DFT results

We ran r2SCAN ΔSCF on an In atom (neighbours O at 2.04, 2.14, 2.18, 2.19 and 2.20 Å; nearest metal In at 3.23 Å; 2.89 Å from the defect) at interstitial H (charge +1; as a hydroxyl; nearest metals In at 2.5 Å, In at 2.5 Å, In at 2.7 Å, In at 2.8 Å and In at 2.9 Å) in amorphous In2O3 (remark: not checked against measurements; a learned potential made the glass; without the cell's charged background, about 0.2 eV higher per unit of positive charge) and found that its ΔE_B(In 3d) with respect to the pristine-film In average is 0.56 eV. When an In atom (with a share of the trapped electrons; neighbours O at 2.17, 2.22 and 2.23 Å; nearest metal Zn at 2.58 Å; 1.42 Å from the defect) at an O vacancy holding one H (charge -1; as H on metal; the missing O was bonded to 1 In and 3 Zn; nearest metals In at 1.4 Å, Zn at 2.2 Å, Zn at 2.4 Å, Zn at 3.0 Å and In at 3.2 Å) in amorphous-phase InGaZnO4 is calculated with LAK ΔSCF on r2SCAN geometries (remark: not checked against measurements; a learned potential made the glass; metals trap two of the electrons, and in HSE06 such forms are almost never as stable as charge +1; includes a lasting rearrangement of the glass; without the cell's charged background, about 0.2 eV higher per unit of positive charge), the ΔE_B(In 3d) with respect to the pristine-film In average is -0.32 eV.